At the TASK on r²SCAN geometries level, the P6₃mc phase of GaN with 1.39% of its gallium atoms replaced by calcium (6.1×10²⁰ cm⁻³) (periodically repeated neutral dopants, lattice constants fixed at the undoped r2SCAN values, no SOC) (remark: not checked against measurements; its carriers are neither clearly free nor bound) shows a doping-induced conduction band edge shift (aligned at the host cores) of 0.054 eV, a Bloch spectral weight of the CB edge of 98 %, a Ca character at the bottom of the conduction band of 0.1 % and a difference in conduction band edge energy between spin channels (minority minus majority) of 0.004 eV.